Computed values

Within CCSD(T)//ωB97X-D3(BJ), the gas-phase protolysis TiFI3 + HI → TiI4 + HF (remark: the same calculation in ωB97M-V missed its lab check on activation energies; its basis overbinds saddles with such heavy atoms, so the barrier is probably too low) is found to have an enthalpy of the singlet transition state relative to the separated reactants at 298 K of 60.8 kJ mol⁻¹.
the bimolecular gas-phase exchange Mo(CH2CHCH2)4 + SiH2Cl2 → Mo(CH2CHCH2)3Cl + SiH2ClCH2CHCH2 was studied in r2SCAN-D4//ωB97X-D3(BJ) (remark: not checked against measurements; part of the path wasn't followed, so the barrier may be higher), where its enthalpy of the singlet transition state relative to the separated reactants at 298 K equals 113.5 kJ mol⁻¹.